compound; symmetry; case; method; result
tetragonal Al2GeTe; I-42d, No. 122; -; fully quasi-harmonic phonons in HSE06 (with r2SCAN's k-mesh correction); directionally averaged coefficient of linear thermal expansion at 300 K from HSE06 within the full quasiharmonic approximation 6.1 ppm/°C
monoclinic Y2GeO5 (yttrium oxyorthogermanate); C2/c, No. 15; -; r²SCAN; formation energy from the elements -3.18 eV/atom
L12 NiPt3; Pm-3m, No. 221; (111)-oriented surface; r²SCAN; γ_surf 1.70 J m⁻²
Hf3Ti7Ga3Sb3; P-62m; -; r²SCAN; cell volume per atom 18.4 Å^3/atom
rhombohedral OTi3; R-3c, No. 167; spin polarisation off; r²SCAN; "density 4.88 g/cm3; cohesive energy 5.74 eV/atom; electronic density of states at the Fermi level N(E_F) 0.434 per eV per atom"
rhombohedral La2MgNiO6; R-3, No. 148; (11-20)-oriented surface, spin polarisation off; r2SCAN+U; γ_surf 1.39 J m⁻²
Ni8AlSi2; Immm; -; r²SCAN; bulk modulus 206 GPa
Zn3BeTe4; P-43m; -; HSE06; theoretical lowest direct bandgap 2.79 eV